We ran r2SCAN+rVV10 on a-Al₀.₄₉Mg₀.₂₆Si₀.₁₃Y₀.₁₂O₁.₄₄ (remark: a learned potential made the glass) and found that its density is 3.335 g/cm³, its E-modulus is 124.852 GPa, its mean number of nearest neighbours around a cation is 4.776, its mean bond distance is 1.929 angstrom and its energy of formation from the elements is -3.216 eV atom⁻¹.